LDA gives trigonal zirconium diiodide (space group P3̄m1, no. 164) (remark: doubtful: it includes the strain energy of another functional's geometry) an E_form of -1.45 eV atom⁻¹. In experiments on ZrI2 (phase not stated), the formation enthalpy is -62 kcal/mol (298 K).